BiTaO4 (Cmmm) by PBE -> mean electronic dielectric constant ε∞ 6.708, isotropically averaged refractive index n(λ → ∞) 2.590
Li2PtH4 (I4/mmm) by PBEsol -> mean electronic dielectric constant ε∞ 4.815, isotropically averaged refractive index n(λ → ∞) 2.194
Al4As3P (P-43m) by PBE -> mean electronic dielectric constant ε∞ 9.052, isotropically averaged refractive index n(λ → ∞) 3.009, double refraction (ne − no) 0.000
CsGeCl3 (R3m) by r2SCAN -> mean electronic dielectric constant ε∞ 4.388, isotropically averaged refractive index n(λ → ∞) 2.095